DFT results

Calculations on hexagonal BiGaFe3Mn3 (No. 187) (uniaxial strain ε = -1% along [0001]) with AM05 yield a magnetic moment of 1.5 Bohr magnetons per atom.
With PET-MAD-S 1.6 (machine-learned potential), we obtain for Pb4Zn2SeTe5 (Pm) a lowest optical phonon frequency at Γ (imaginary shown as negative) of 10.36 cm-1.
Calculations on cubic AlAgPtCo (No. 216) with PET-OMat-S (machine-learned potential) (remark: without LO-TO splitting) yield a top zone-centre optical mode of 237 cm-1.
With GLLB-SC, we obtain for Ge2SbAsS5 (P3m1) a calculated direct band gap of 0.838 eV.
With DFT (PBE), we obtain for rhombohedral Ga3InO6 (No. 146) (uniaxial strain ε = +2.4% along [0001]) an E_strained − E_unstrained of 4.327 meV atom⁻¹ and an axial stress under uniaxial loading (tensile positive) of 5.402 GPa.
Calculations on Al3GaO6 (R3) with DFT-LDA yield a CBM effective mass of 0.40 m₀.
With DFT (PBEsol), we obtain for monoclinic Ti2RuHfO8 (No. 3) (using the HfZrTi2O8 cell parameters) a maximum site-projected spin moment of 1.373 μB.
With MACE-MPA-0 (machine-learned potential), we obtain for Pt3Cd3In2 (Pmm2) (-1.5% uniaxial strain along [010], other dimensions held) an E_strained − E_unstrained of 1.913 meV atom⁻¹ and an axial stress under uniaxial loading (tensile positive) of -2.245 GPa.
Calculations on L10 VIr (P4/mmm) (+1.5% biaxial strain in the (001) plane, other dimensions held) with PET-OMat-S (machine-learned potential) yield a lowest optical phonon frequency at Γ (imaginary shown as negative) of 144.4 cm-1.
Calculations on orthorhombic Co6Ir (No. 63) with SevenNet-l3i5 (machine-learned potential) yield a formation energy from the elements of 0.1 eV atom⁻¹.
Calculations on monoclinic PtHfSe2Te2 (No. 10) (external pressure of 4 GPa) with r2SCAN+D3(BJ) yield a length of lattice vector a of 6.176 angstrom, a unit-cell edge length b of 3.770 angstrom, a c of 6.552 angstrom, a density of 9.079 g/cc, an average nearest-neighbour interatomic distance of 2.617 angstrom and a minimum first-shell coordination distance d_min of Se of 2.554 angstrom.
With DFT (r2SCAN), we obtain for ScAuAl (F-43m) (remark: without LO-TO splitting) a top zone-centre optical mode of 253 cm-1.
With rev-vdW-DF2, we obtain for rhombohedral SnGeSTe (No. 160) a lowest optical phonon frequency at Γ (imaginary shown as negative) of 64.95 cm-1.
Calculations on Co3Ni2Si10 (R-3m) (-3% biaxial strain in the (11-20) plane) with DFT (PBEsol) yield a DOS near EF (about ±0.4 eV) of 0.202 states/eV per atom.
Calculations on orthorhombic Sn2MoTaS8 (No. 25) with r2SCAN+rVV10 yield a volume of 21 Å^3/atom.
With DFT (PBEsol), we obtain for rhombohedral TiHfO2 (No. 166) a length of lattice vector a of 2.894 angstrom, a c of 17.29 angstrom, a density of 10.26 g/cc, an average nearest-neighbour interatomic distance of 2.174 angstrom, a minimum first-shell coordination distance d_min of Ti of 2.139 angstrom and a first-shell Ti bond distance (max.) of 2.139 angstrom.
Calculations on Fe3Pt2Ni5 (C2/m) (+1.5% biaxial strain in the (001) plane) with DFT (PBE) yield a magnetic moment of 1.2 Bohr magnetons per atom.
Calculations on trigonal Ga2InAgC2 (No. 164) (external pressure of 3 GPa) with PW91 yield a DOS near EF (about ±0.2 eV) of 0.249 states/eV per atom.
With DFT (r2SCAN), we obtain for Mg2LiGe (F-43m) (remark: doubtful) a DOS near EF (about ±0.2 eV) of 0.370 states/eV per atom and a ⟨vF⟩ of 8.050 10⁵ m/s.
With DFT-LDA, we obtain for tetragonal FeZnO2 (No. 123) (using the CdFeO2 cell parameters) a calculated VBM–CBM gap of 0.0 eV.
With DFT (PBE), we obtain for orthorhombic Cr3GeC (No. 63) a length of lattice vector a of 2.860 angstrom, a unit-cell edge length b of 10.37 angstrom and a c of 7.700 angstrom.
Calculations on Sc2YAl2N5 (R-3m) with DFT (PBEsol) yield a formation energy from the elements of -1.6 eV atom⁻¹.
Calculations on HfWMo2N4 (C2/m) (+1% biaxial strain in the (001) plane) with DFT (r2SCAN) yield a length of lattice vector a of 12.60 angstrom, a unit-cell edge length b of 2.952 angstrom, a c of 4.991 angstrom, a density of 11.92 g/cc, an average nearest-neighbour interatomic distance of 2.195 angstrom and a minimum first-shell coordination distance d_min of W of 2.206 angstrom.
With DFT (PBE), we obtain for VMoCo2Si2 (P-4m2) (at 6 GPa) a calculated VBM–CBM gap of 0.0 eV.
Calculations on monoclinic Al2In3BP6 (No. 8) with rSCAN (remark: doubtful: it includes the strain energy of another functional's geometry) yield a formation energy from the elements of -0.3 eV atom⁻¹.
With DFT (r2SCAN), we obtain for SnSi4Ge5 (I-4) a length of lattice vector a of 8.929 angstrom, a c of 5.656 angstrom, a density of 4.377 g/cc and an average nearest-neighbour interatomic distance of 2.423 angstrom.
With DFT (r2SCAN), we obtain for tetragonal BiCdBaF (No. 129) (uniaxial strain ε = +1% along [001]) (remark: without LO-TO splitting) a top zone-centre optical mode of 213 cm-1.
With HSE06@PBE, we obtain for rhombohedral Al4In4P4Sb3As (No. 160) ((0001) biaxial strain, ε = -1%) a calculated VBM–CBM gap of 0.8 eV.
Calculations on trigonal Hf3S4Se2 (No. 164) (ordered, space group P-3m1, 33% unlike pairs) with PBE+D3(BJ) yield a volume of 22 Å^3/atom.
Calculations on Hf2TiNbN4 (Imma) (Imma order with 46% unlike pairs) with DFT (PBE) yield a volume of 11 Å^3/atom.
Calculations on a 2D sheet of NbOS (in-plane strain: -2.4%, biaxial) with DFT (r2SCAN) yield a DOS near EF (about ±0.2 eV) of 1.171 states/eV per atom, an E_strained − E_unstrained of 23.03 meV atom⁻¹ and a mean normal membrane stress (tension positive) of -5.599 N/m.
Calculations on V2SSe3 (P3m1) (on the lattice of Nb2SSe3) with DFT-LDA yield a calculated VBM–CBM gap of 0.0 eV.